{"compound": "Li2MnInS4", "space_group": "P2/m, no. 10", "method": "r2SCAN", "net spin moment [μ_B/atom]": 0.50}
{"compound": "Ca4Mg2Zn3", "space_group": "C2/m, no. 12", "method": "r2SCAN", "spectral width of the hyperbolic regime [eV]": 0.00, "mean imaginary dielectric constant ε₂ due to interband transitions at wavelengths of 800 to 2500 nm": 36}
{"compound": "V2CrFe", "space_group": "P4/mmm, no. 123", "method": "r2SCAN", "V 3d orbital occupancy per atom": 3.9, "centroid of the occupied V 3d PDOS (E_F = 0) [eV]": -2.08, "Cr 3d orbital occupancy per atom": 5.2, "centroid of the occupied Cr 3d PDOS (E_F = 0) [eV]": -1.96, "Fe 3d orbital occupancy per atom": 6.7, "centroid of the occupied Fe 3d PDOS (E_F = 0) [eV]": -2.86}
{"compound": "ScTi3Sb2", "space_group": "I4mm, no. 107", "method": "r2SCAN", "d_NN(Ti–Ti) [angstrom]": 2.83, "minimum Sc–Sb interatomic distance [angstrom]": 2.84, "minimum Ti–Sb interatomic distance [angstrom]": 2.85}